We ran r2SCAN+rVV10 on a Cl atom (in Cl2HSi; bonded to Si; one of 2 alike) of reacted SiH2Cl2 (split into Cl2H2OSi (with OH from the slab, with no bond to the surface) and H (on Ge)) on dimerized Ge(100) (2×1) fully covered by OH/H pairs, one per dimer, with the OH groups in line along one side of the row (adsorbed at a surface density of 0.78 × 10¹⁴ per cm²) (remark: other products may be lower) and found that its r(Cl-Si) is 2.05 angstrom and its height along the surface normal, measured from the adsorbate-free slab's topmost heavy atom is 2.1 angstrom.
We ran r2SCAN+rVV10 on a Cl atom (bonded to Si, and to Si of the surface) of intact adsorbed SiMe3Cl on bare β-Si3N4(10-10) (coverage 0.76 per nm²) (remark: at best metastable, as a reacted form is lower) and found that its r(Cl-Si) is 2.26 angstrom, its chlorine–silicon bond distance to the surface is 2.25 angstrom and its height along the surface normal, measured from the adsorbate-free slab's topmost heavy atom is 2.5 angstrom.